Computed values

MoSSe [Cm]
functional: rev-vdW-DF2
cell volume per atom: 19.2 Å3/atom